Calculated properties

Cu2GeS2Te in Imm2, (100) surface plane, 5.9 Å thin film by HSEsol (remark: doubtful: it includes the strain energy of another functional's geometry) -> surface energy σ 0.49 J m⁻²
Sc2PdAg in P4/mmm, (110) surface, 11.7 Å film by vdW-DF3-opt2 (remark: doubtful: it includes the strain energy of another functional's geometry) -> surface energy σ 1.33 J m⁻²
Y5PtAu4 in P4/mmm, (110) surface, 5.0 Å film by DFT-PBEsol -> surface energy σ 1.08 J m⁻²
RhCoZnAl in F-43m, (110) surface plane, 10.3 Å thin film by SevenNet-l3i5 (machine-learned potential) -> surface energy σ 1.67 J m⁻²
K4OBr2 in I4/mmm, (100) surface plane, 5.1 Å thin film by HSEsol+SOC (remark: doubtful: it includes the strain energy of another functional's geometry) -> surface energy σ 0.18 J m⁻²
CsAcTe2 in R-3m, (11-20) surface plane, 7.2 Å thin film by DFT-HSE06 -> surface energy σ 0.47 J m⁻²
CsGaBr4 in Pnma, (001) surface plane, 10.0 Å thin film by PET-OMAD-S (machine-learned potential) -> surface energy σ 0.03 J m⁻²
Ag3SF2 in Immm, (010) surface plane, 4.9 Å thin film by optB88-vdW (remark: doubtful: it includes the strain energy of another functional's geometry) -> surface energy σ 0.49 J m⁻²